Calculated properties

According to r2SCAN, H_i in amorphous InGaZnO$_{4}$ generated with a cooling rate of 270 K/ps (charge state +1, present as –OH, cation shell of O: In (2.12 Å), Zn (2.17 Å), In (2.37 Å), second O neighbor of H at 2.2 Å) (remark: a learned potential made the glass; this method's wavenumbers just missed their lab check) has an O-H stretching frequency in the harmonic approximation of 3610 cm^-1 and a d_O-H of 0.973 angstrom.
According to r2SCAN, interstitial H in amorphous In-Zn oxide (In:Zn = 5:1) (charge +1, as a hydroxyl whose O is bonded to In at 2.30 Å, In at 2.30 Å, In at 2.33 Å, with the next O 1.68 Å from H) (remark: a learned potential made the glass; this method's wavenumbers just missed their lab check) has an O-H stretching frequency in the harmonic approximation of 3116 cm^-1, a d_O-H of 0.996 angstrom and a q$_{Bader}$(H) of 0.62 e.
At the r2SCAN level, hydrogen interstitial defect in a-Ga-Zn-O, Ga/Zn = 5/1 (charge -1, hydroxyl O bonded to Ga at 1.96, 2.02 and 2.30 Å, next O at 2.14 Å from H) (remark: a learned potential made the glass; this method's wavenumbers just missed their lab check) shows an O-H stretching frequency in the harmonic approximation of 3576 cm^-1, a d_O-H of 0.974 angstrom and a q$_{Bader}$(H) of 0.62 e.
According to r2SCAN, hydrogen interstitial defect in a-In-Ga-O, In/Ga = 2/1 (charge -1, hydroxyl O bonded to In at 2.21, 2.27 and 2.33 Å, next O at 2.42 Å from H) (remark: a learned potential made the glass; this method's wavenumbers just missed their lab check) has an O-H stretching frequency in the harmonic approximation of 3624 cm^-1, a d_O-H of 0.973 angstrom and a q$_{Bader}$(H) of 0.59 e.
According to r2SCAN, interstitial H in amorphous In-Ga-Zn oxide (In:Ga:Zn = 2:2:1) (charge -1, as a hydroxyl whose O is bonded to In at 2.15 Å, In at 2.22 Å, with the next O 1.79 Å from H) (remark: a learned potential made the glass; this method's wavenumbers just missed their lab check) has an O-H stretching frequency in the harmonic approximation of 3411 cm^-1, a d_O-H of 0.980 angstrom and a q$_{Bader}$(H) of 0.61 e.
According to r2SCAN, hydrogen interstitial defect in a-In-Zn-O, In/Zn = 1/3 (in charge state +1, bonded as H–O(Zn)2(In) with O–Zn 2.04, 2.10 Å and O–In 2.32 Å, next O 2.19 Å from H) (remark: a learned potential made the glass; this method's wavenumbers just missed their lab check) has an O-H stretching frequency in the harmonic approximation of 3641 cm^-1, a d_O-H of 0.970 angstrom and a q$_{Bader}$(H) of 0.56 e.
At the r2SCAN level, H interstitial in amorphous In-Ga-Zn-O (In:Ga:Zn = 1:2:1) (q = -1, O–H group with O–Ga = 1.90 Å, O–In = 2.27, 2.60 Å, H···O = 2.24 Å to the next O) (remark: a learned potential made the glass; this method's wavenumbers just missed their lab check) shows an O-H stretching frequency in the harmonic approximation of 3610 cm^-1, a d_O-H of 0.973 angstrom and a q$_{Bader}$(H) of 0.61 e.
At the r2SCAN level, H interstitial in amorphous In-Ga-Zn-O (In:Ga:Zn = 1:1:2) (defect charge +1, OH group bound through O to Ga, Zn and In at 1.85, 2.20 and 2.22 Å, respectively, next-nearest O at 1.6 Å from H) (remark: a learned potential made the glass; this method's wavenumbers just missed their lab check) shows an O-H stretching frequency in the harmonic approximation of 2752 cm^-1, a d_O-H of 1.015 angstrom and a q$_{Bader}$(H) of 0.65 e.